(101) Fe4CoGa surface in P4/mmm, No. 123, 10.8 Å thin film / PBEsol / surface energy: 2.46 J/m2
Pt4I3Br9 in P1, No. 1 / r²SCANh (remark: doubtful: it includes the strain energy of another functional's geometry) / energy of mixing from PtI3 and PtBr3 in the C2/c structure: -10.78 meV/atom
Mn2PtNi5 in Pbam, No. 55, neutral Pt-site vacancy (VPt), relative to the pure elements, supercell of 32 atoms / r2SCAN / formation energy: 2.76 eV
WMo2VTe8 in P3m1, No. 156, neutral native Te interstitial (Te_i), simulation box of 36 atoms / PBEsol+DMFT / largest lasting moment of a d shell in the paramagnet: 0.801 μB / largest instantaneous moment of a d shell: 2.033 μB